DFT results

Task: estimate the RPBE//r²SCAN+rVV10 result for the removal of one surface atom as TaO2(g) on initially bare cubic TaN(100), after adsorbing 5.2 O per nm² (0.77 nm² cell) (remark: not checked against measurements; a rebuilt layer, which a real surface needn't reach; an upper bound; r2SCAN+rVV10's magnetism here may be an artefact; the starting surface has a lower form).
Answer: E_rem, lowest value among the sites found, any ligands sourced from the surface 7.24 eV

Task: estimate the HSE06//r²SCAN+rVV10 result for the removal of one surface atom as HfBr4(g) on initially bare monoclinic HfO2 (-111) surface after exchanging 6.9 O nm⁻² for 2 Br apiece (A = 1.31 nm² per surface cell) (remark: not checked against measurements; a rebuilt layer, which a real surface needn't reach; an upper bound).
Answer: E_rem, lowest value among the sites found, any ligands sourced from the surface -0.42 eV

Q: What does RPBE//r²SCAN+rVV10 give for the removal of one surface atom as H2O(g) on initially bare MgO(100), after adsorbing 11.4 HBr per nm² (1.41 nm² cell) (remark: not checked against measurements; a rebuilt layer, which a real surface needn't reach; an upper bound)?
A: The E_rem, lowest value among the sites found, any ligands sourced from the surface is 0.07 eV.

Q: What does r²SCAN+rVV10 give for the removal of one surface atom as GeCl(g) on Ge(100)-(2×1) whose dimer atoms each bear one Cl, after 1.6 O per nm² have adsorbed (A = 1.28 nm² per surface cell) (remark: not checked against measurements; a rebuilt layer, which a real surface needn't reach; an upper bound)?
A: The E_rem, lowest value among the sites found, any ligands sourced from the surface is 4.48 eV.

Task: estimate the r²SCAN+rVV10 result for the removal of one surface atom as Mo(g) on S-covered Mo(211) at a coverage of 12.4 S atoms/nm², starting from the clean surface (A = 0.97 nm² per surface cell) (remark: not checked against measurements; a rebuilt layer, which a real surface needn't reach; an upper bound; r2SCAN+rVV10's magnetism here may be an artefact).
Answer: E_rem, lowest value among the sites found, any ligands sourced from the surface 6.25 eV

Task: estimate the HSE06//r²SCAN+rVV10 result for the removal of one surface atom as H2O(g) on (0001) surface of α-quartz SiO2 with 9.7 F per nm², then 5.6 HF per nm² adsorbed (A = 1.44 nm² per surface cell) (remark: not checked against measurements; a rebuilt layer, which a real surface needn't reach; an upper bound).
Answer: E_rem, lowest value among the sites found, any ligands sourced from the surface 0.80 eV

Q: What does r²SCAN+rVV10 give for the removal of one surface atom as WF4(g) on F-covered W(100) at a coverage of 7.5 F atoms/nm², starting from the clean surface (A = 0.80 nm² per surface cell) (remark: not checked against measurements; an upper bound; r2SCAN+rVV10's magnetism here may be an artefact)?
A: The E_rem, lowest value among the sites found, any ligands sourced from the surface is 8.37 eV.

Q: What does rev-vdW-DF2//r²SCAN+rVV10 give for the removal of one surface atom as ZrCl4(g) on rearranged bare monoclinic ZrO2(001) after replacement of 2.8 O/nm² with 2 Cl each (A = 1.07 nm² per surface cell) (remark: not checked against measurements; a rebuilt layer, which a real surface needn't reach; an upper bound)?
A: The E_rem, lowest value among the sites found, any ligands sourced from the surface is 3.93 eV.

Task: estimate the RPBE//r²SCAN+rVV10 result for the removal of one surface atom as SiF2(g) on Si(111), with one H on each top Si atom, after adsorbing 5.2 HF per nm² (1.15 nm² cell) (remark: not checked against measurements; a rebuilt layer, which a real surface needn't reach; an upper bound).
Answer: E_rem, lowest value among the sites found, any ligands sourced from the surface 1.35 eV

Task: estimate the RPBE//r²SCAN+rVV10 result for the removal of one surface atom as TiBr4(g) on initially bare anatase TiO2(001), after replacing 5.5 O per nm² by 2 Br each (1.28 nm² cell) (remark: not checked against measurements; a rebuilt layer, which a real surface needn't reach; an upper bound; the starting surface has a lower form).
Answer: E_rem, lowest value among the sites found, any ligands sourced from the surface -0.97 eV

Task: estimate the rev-vdW-DF2//r²SCAN+rVV10 result for the removal of one surface atom as InI3(g) on InP(110) surface carrying 12.2 adsorbed iodine atoms per nm², with no adsorbates beforehand (A = 1.47 nm² per surface cell) (remark: not checked against measurements; a lower structure may exist; a rebuilt layer, which a real surface needn't reach; an upper bound).
Answer: E_rem, lowest value among the sites found, any ligands sourced from the surface 1.46 eV

Q: What does HSE06//r²SCAN+rVV10 give for the removal of one surface atom as SiF4(g) on NH2/NH-bearing a-Si3N4 + 6.9 HF(ads)/nm² in a rearranged geometry (A = 1.16 nm² per surface cell) (remark: not checked against measurements; a rebuilt layer, which a real surface needn't reach; an upper bound; one patch of a glass that a learned potential made; the starting surface has a lower form)?
A: The E_rem, lowest value among the sites found, any ligands sourced from the surface is 4.72 eV.

Q: What does HSE06//r²SCAN+rVV10 give for the removal of one surface atom as SnBr4(g) on initially bare (110)-oriented rutile SnO2 after replacement of 7.0 × 10¹⁴ O atoms/cm² with 2 Br per atom removed (A = 1.29 nm² per surface cell) (remark: not checked against measurements; a rebuilt layer, which a real surface needn't reach; an upper bound; sensitive to the slab's thickness)?
A: The E_rem, lowest value among the sites found, any ligands sourced from the surface is 0.79 eV.

Task: estimate the rev-vdW-DF2//r²SCAN+rVV10 result for the removal of one surface atom as AsBr3(g) on GaAs(110) surface carrying 4.4 adsorbed bromine atoms per nm², with no adsorbates beforehand (A = 1.35 nm² per surface cell) (remark: not checked against measurements; a rebuilt layer, which a real surface needn't reach; an upper bound).
Answer: E_rem, lowest value among the sites found, any ligands sourced from the surface 5.70 eV

Q: What does r²SCAN+rVV10 give for the removal of one surface atom as GaBr3(g) on GaN(10-10) with one NH2 on each top Ga and one H on each top N, after 6.1 NH2 per nm² are replaced by Br (A = 0.99 nm² per surface cell) (remark: not checked against measurements; an upper bound)?
A: The E_rem, lowest value among the sites found, any ligands sourced from the surface is 4.98 eV.

Q: What does RPBE//r²SCAN+rVV10 give for the removal of one surface atom as WO2Cl2(g) on initially bare monoclinic WO3 (001) surface after exchanging 1.8 O nm⁻² for 2 Cl apiece (A = 1.08 nm² per surface cell) (remark: not checked against measurements; an upper bound)?
A: The E_rem, lowest value among the sites found, any ligands sourced from the surface is 0.40 eV.

Task: estimate the RPBE//r²SCAN+rVV10 result for the removal of one surface atom as NH3(g) on amorphous Si2N2O with 1.7 NH2, 3.4 OH and 3.4 NH per nm², after adsorbing 6.8 HCl per nm² (1.18 nm² cell) (remark: not checked against measurements; a rebuilt layer, which a real surface needn't reach; an upper bound; one patch of a glass that a learned potential made; the starting surface has a lower form).
Answer: E_rem, lowest value among the sites found, any ligands sourced from the surface 1.16 eV

Task: estimate the RPBE//r²SCAN+rVV10 result for the removal of one surface atom as H2O(g) on bare TiO2-terminated tetragonal SrTiO3(001) after adsorption of 5.0 HF per nm² (A = 1.21 nm² per surface cell) (remark: not checked against measurements; a rebuilt layer, which a real surface needn't reach; an upper bound).
Answer: E_rem, lowest value among the sites found, any ligands sourced from the surface 0.67 eV

Q: What does RPBE//r²SCAN+rVV10 give for the removal of one surface atom as GeCl4(g) on previously adsorbate-free (110) face of rutile-structure GeO2 loaded with 3.7 HCl per square nanometer (A = 1.07 nm² per surface cell) (remark: not checked against measurements; an upper bound; sensitive to the slab's thickness)?
A: The E_rem, lowest value among the sites found, any ligands sourced from the surface is 1.32 eV.

Task: estimate the r²SCAN+rVV10 result for the removal of one surface atom as Ta(g) on O-covered Ta(110) at a coverage of 6.5 O atoms/nm², starting from the clean surface (A = 0.92 nm² per surface cell) (remark: not checked against measurements; an upper bound).
Answer: E_rem, lowest value among the sites found, any ligands sourced from the surface 8.80 eV